{"compound": "Ce3TaO6Br3", "space_group": "P63/m", "method": "r2SCAN+U", "theoretical full band gap of the gapped spin channel [eV]": 2.97}
{"compound": "AlCa₂Si₂", "space_group": "P4/mbm, no. 127", "method": "DFT-r2SCAN", "unscreened free-carrier plasma energy ħω_p [eV]": 3.57, "minimum unscreened plasma energy over polarizations [eV]": 3.11, "ħω of the lowest plasmon [eV]": 13.74, "absorptance averaged over the solar spectrum in the opaque limit [%]": 50, "visible light transmittance of a 10 nm film [%]": 24, "hyperbolic window width [eV]": 0.00}
{"compound": "Rh2AuIn", "space_group": "Fm-3m", "method": "DFT-r2SCAN", "ε2 at 3 eV excluding the intraband (Drude) term": 11, "ε2 at 5 eV excluding the intraband (Drude) term": 6.5}
{"compound": "Sc2C", "space_group": "P-3m1", "method": "DFT-r2SCAN", "Vzz at the Sc nucleus [×10²¹ V/m²]": 0.14, "EFG asymmetry parameter η at the Sc site": 0.00, "Sc quadrupolar coupling magnitude [MHz]": 0.724, "highest Sc NQR frequency [MHz]": 0.155, "Vzz at the C nucleus [×10²¹ V/m²]": 0.57, "EFG asymmetry parameter η at the C site": 0.00}
{"compound": "NiPtZn", "space_group": "Cm", "method": "DFT-r2SCAN", "bulk elastic modulus [GPa]": 196}
{"compound": "AgTe₂Se₃", "space_group": "I4/mmm, no. 139", "method": "r2SCAN+rVV10", "plasma energy ħω_p [eV]": 6.06, "√⟨v_F²⟩ [×10⁵ m/s]": 8.44, "ρλ [×10⁻¹⁶ Ω m²]": 14.7, "smallest principal plasma frequency [eV]": 2.53, "largest principal value of ωp [eV]": 7.21, "ρλ along the most favorable axis [×10⁻¹⁶ Ω m²]": 11.2}
{"compound": "VTiSe₄", "space_group": "P2/m, no. 10", "method": "r2SCAN+rVV10", "elastic modulus c11 [GPa]": 115, "elastic modulus c12 [GPa]": 28.8, "elastic modulus c13 [GPa]": 20.4, "elastic modulus c22 [GPa]": 121, "elastic modulus c23 [GPa]": 17.8, "elastic modulus c33 [GPa]": 34.9}
{"compound": "Pt₅NiHf₂", "space_group": "Pbam, no. 55", "method": "DFT-r2SCAN", "plasma energy ħω_p [eV]": 2.31, "√⟨v_F²⟩ [×10⁵ m/s]": 7.15, "ρλ [×10⁻¹⁶ Ω m²]": 72.7, "smallest principal plasma frequency [eV]": 2.27, "largest principal value of ωp [eV]": 2.35, "ρλ along the most favorable axis [×10⁻¹⁶ Ω m²]": 70.9}